Calculated properties

Calculations on the gas-phase dissociation GaMe(NH2)⁺ → Ga(NH2) + CH3⁺ with ωB97M-V//ωB97X-D3(BJ) (remark: not checked against measurements) yield a ΔE of dissociation at 0 K of 4.57 eV.
With ωB97M-V//ωB97X-D3(BJ), we obtain for the gas-phase dissociation SiHMe(OEt)⁻ → SiH(OEt) + CH3⁻ (remark: not checked against measurements) a ΔE of dissociation at 0 K of 3.21 eV.
Calculations on the breakup of the free PtCl⁺ molecular ion into atomic platinum and Cl⁺ with ωB97M-V//ωB97X-D3(BJ) (remark: not checked against measurements; includes a large, rough spin-orbit shift; a ground state's spin is unsure) yield a ΔE of dissociation at 0 K of 6.82 eV.
Calculations on bond cleavage in gaseous NiOI⁻ yielding NiO⁻ and a neutral I atom with ωB97M-V//ωB97X-D3(BJ) (remark: not checked against measurements; a ground state's spin is unsure) yield a ΔE of dissociation at 0 K of 4.31 eV.
Calculations on bond cleavage in gaseous RuH2Cl2⁻ yielding RuHCl2⁻ and a neutral H atom with ωB97M-V//ωB97X-D3(BJ) (remark: not checked against measurements) yield a ΔE of dissociation at 0 K of 2.49 eV.
With ωB97M-V//ωB97X-D3(BJ), we obtain for the gas-phase dissociation Fe(CO)3(CNMe)⁺ → Fe(CO)2(CNMe)⁺ + CO (CNMe: methyl isocyanide) (remark: not checked against measurements; far from the other functionals; a ground state's spin is unsure) a ΔE of dissociation at 0 K of 0.87 eV.
Calculations on the reaction GaCl(NH3)⁺(g) → GaCl(g) + NH3⁺(g) with ωB97M-V//ωB97X-D3(BJ) (remark: not checked against measurements) yield a ΔE of dissociation at 0 K of 2.35 eV.
Calculations on the gas-phase dissociation B(vinyl)2⁻ → B(vinyl) + C2H3⁻ with ωB97M-V//ωB97X-D3(BJ) (remark: not checked against measurements) yield a ΔE of dissociation at 0 K of 3.86 eV.
With ωB97M-V//ωB97X-D3(BJ), we obtain for the gas-phase dissociation Ru(OMe)⁺ → Ru + OCH3⁺ (rearranged) (remark: not checked against measurements; an atom's spin-orbit lowering may be too small) a ΔE of dissociation at 0 K of 2.75 eV.
With ωB97M-V//ωB97X-D3(BJ), we obtain for the gas-phase dissociation InH(OiPr)⁻ → In(OiPr) + H⁻ (remark: not checked against measurements) a ΔE of dissociation at 0 K of 2.03 eV.
With ωB97M-V//ωB97X-D3(BJ), we obtain for the gas-phase dissociation MoO2Cl(NEt2)⁺ → MoO2Cl + NEt2⁺ (rearranged) (remark: not checked against measurements; the ion is at best metastable) a ΔE of dissociation at 0 K of -0.16 eV.
Calculations on the gas-phase dissociation SiCl3(dmae)⁺ → SiCl3 + dmae⁺ (rearranged) (dmae: 2-dimethylaminoethoxo) with ωB97M-V//ωB97X-D3(BJ) (remark: not checked against measurements) yield a ΔE of dissociation at 0 K of 2.20 eV.